DFT results

formula & symmetry & system & method & net magnetic moment of the simulation cell (spin only) [μ_B] & maximum spin magnetic moment on a single atom [μ_B] \\
\hline
CuK$_{2}$P & Cmcm, orthorhombic & neutral V$_{\mathrm{K}}$ defect, periodic cell with 32 atoms & EV93 & 0.993 & 0.047 \\
BaO$_{8}$Cl$_{2}$ & Fddd, orthorhombic & P$_{\mathrm{O}}$ defect (2-fold site), substitution level 1/32 & PBEsol+D3(BJ) & 1 & 0.367 \\